Calculated properties

## monoclinic scandium tantalate (P2/m), nanosheet, 3 layers
HSE06+D3(BJ) results
computed smallest valence-to-conduction band gap at the same k-point: 5.105 eV

## monoclinic Co2La2Lu2Sn5 (Cm)
BLYP results
remark: doubtful: it includes the strain energy of another functional's geometry
enthalpy of mixing ΔH_mix from the C2/m end members Lu4Co2Sn5 and La4Co2Sn5: 19.71 meV per atom

## Nb3WMo2 (Cm), (010) surface, 9.6 Å film
BEEF-vdW results
work function Φ: 4.11 eV

## hexagonal In3RhSn2Sr3 (10-10) (P-62m), 20.0 Å film
HSE06 results
remark: doubtful
DOS near EF (about ±0.2 eV): 0.538 states/eV per atom